First-principles data

Q: What does TASK give for interstitial O near the interface of SiO2 on 4H-SiC(1-100) (0.1 Å into the amorphous SiO2 from interface 2, bonded to 3 Si at charge +2, bonded to 2 Si at charge -2) (remark: one site in one model; a metastable level in HSE06; its rebonding leaves an atom further out short of a bond; its depth differs with its charge; the same calculation in HSE06 missed its lab check)?
A: The transition level above valence band of 4H-SiC (-1/-2) is 2.43 eV.